Computed values

formula  case  method  remark  harmonic wavenumber [1/cm]
wurtzite aluminum nitride  substitutional Si on the Al site paired with substitutional B on the Al site, charge +1, C1 symmetry, local vibrational mode: the 3rd highest of 4, mostly of atoms other than the defect's B and Si, in a phonon gap  HSE06 at r²SCAN's lattice  its lab check passed, but had no case like this  600